crystal, case, functional, remark, ¹⁷⁷Hf Fermi contact hyperfine interaction [MHz], ¹⁷⁷Hf dipolar HFC A_dip (A∥ = A_iso + 2A_dip) [MHz]
monoclinic HfO2, "magnesium atom occupying a hafnium lattice site, charge -1, spin 1/2, about C1 symmetry, nucleus: Hf with 7 O at 2.04 to 2.23 Å, 2.23 Å from the atom with the most spin", DD-PBE0 on HSE06 geometries, this charge is never the stable one; the isotropic part lacks core polarization, -15.7, -0.70